crystal	symmetry	case	theory	remark	work function [eV]
monoclinic Fe2Pt2Ni3(100) surface	C2/m	8.1 Å film	GGA-PBEsol	-	4.66
orthorhombic CaMgPd(010) surface	Pnma	8.6 Å film	GGA-PBEsol	-	3.33
tetragonal Ga2Sn2Bi(101) surface	I4/mmm	3.8 Å film	GGA-PBEsol	-	4.25
tetragonal LaIr2GeSi(100) surface	I4mm	12.4 Å film	HISS	-	4.35
L12 Co3Pd(111) surface	-	8.3 Å film	GGA-PBEsol	-	5.15
CaScAu4	-	(110) film, about 10 Å thick, with Cu for the outermost Au	GGA-PBEsol	-	3.29
rhombohedral copper disulphide(11-20) surface	R-3m	12.7 Å film	GGA-PBEsol	-	5.08
Sc2PtPdGa4	-	(010)-cut slab, about 8 Å thick (on the ordered crystal's own axes), with Al for the outermost Ga	HISS	-	4.47
rhombohedral W4C3(11-20) surface	R-3m	7.5 Å film	TM	-	4.61
Pd2Zn5	-	(100) film, about 13 Å thick, with Li for the outermost Zn	r²SCAN	-	3.47
hexagonal Ir3Rh(0001) surface	P63/mmc	6.6 Å film	r²SCAN+rVV10	-	5.70
K2NbCl6	P-3m1	(0001) surface, 11.3 Å film	GGA-PBEsol	-	4.02
Cr3C2	R-3c	(0001) surface, 9.1 Å film	GGA-PBEsol	-	5.69
tetragonal Nb4Mo(100) surface	I4/m	10.9 Å film	GGA-PBEsol	-	3.96
monoclinic MnFe4PtNi2(010) surface	Cm	4.1 Å film	DFT-LDA	-	4.17
tetragonal PtGaAl4(110) surface	I41/amd	4.2 Å film	TASK	-	4.41
Co3PtPd2	-	(100)-cut slab, about 11 Å thick (on the ordered crystal's own axes), with Cu for the outermost Pd	r²SCAN	-	4.31
hexagonal Ta4SnC2P(11-20) surface	P-6m2	6.5 Å film	WC	-	4.07
orthorhombic Y3GeTe2(100) surface	Immm	6.3 Å film	GGA-PBEsol	-	3.36
tetragonal WPt2Ni(100) surface	I4/mmm	9.5 Å film	rev-vdW-DF2	-	5.58
tetragonal IrAu2Zn5(100) surface	I4/mmm	8.0 Å film	SOGGA	doubtful: the cells may differ in a second way, such as a distortion that only some of them made, so their differences needn't come from the stated change	4.20
Co4InS8	F-43m	(001) surface, 4.8 Å film	PBEsol+SOC	-	5.33
TiPt5	-	(100) film, about 10 Å thick	HSE	-	5.11
tetragonal RuCo2Cu(100) surface	I-4m2	3.5 Å film	GGA-PBEsol	-	4.89
trigonal Ru3RhPt2(11-20) surface	P3m1	6.8 Å film	r²SCAN	-	4.75
NiSn3	P63/m	(0001) surface, 7.9 Å film	HSE	-	4.10
Ti2NbPd8	C2/m	(100) surface, 13.2 Å film	DFT-LDA	-	4.02
Cs2TlMnCl6	-	(110)-cut slab, about 8 Å thick (on the ordered crystal's own axes), with I for the outermost Cl	DFT-LDA	-	5.33
Nb2MnSi2	P4/mbm	(100) surface, 9.5 Å film	HSE	not the ground state	3.77
monoclinic SrCaAg(110) surface	C2/m	16.1 Å film	GGA-PBEsol	-	2.58
tetragonal Ta3W2Mo(110) surface	P4/mmm	9.1 Å film	vdW-DF-cx	-	4.46
monoclinic Pb3SnS4(010) surface	C2/m	6.2 Å film	r²SCAN	doubtful	3.74